Simulation summary

Compound  Symmetry  System  Method  Result
BaZn2(PO4)2  P2_1/c  barium on the zinc site (Ba_{Zn}), site 4e at 0.43 0.07 0.71  r²SCAN with HSE06 band edges  no. of unpaired e⁻ (charge +1) 1; no. of unpaired e⁻ (charge 0) 0.00
Zn2WO4  C2/c  zinc-site cobalt (Co_{Zn})  r²SCAN with HSE06 band edges  no. of unpaired e⁻ (charge +1) 2; no. of unpaired e⁻ (charge 0) 3; no. of unpaired e⁻ (charge -1) 2